DFT results

## amorphous HfO₂ with 6.7 OH/nm², reaction [C5HF6O2]* + HfCl4 → Cl* + [C5HF6O2]HfCl3* at a full inhibitor layer of hexafluoroacetylacetone (enol) (bound by Hhfac + OH* → C5HO2F6* + H2O; 2.5 per nm²), less one molecule per cell,, 1.19 nm² supercell
r²SCAN+rVV10 results
remark: not checked against measurements; in the adsorbed product the ligand only bridges to the surface; one patch of a glass that a learned potential made; the reference layer relaxed to a lower form
ΔE_rxn (separated reactants → adsorbed products): -1.13 eV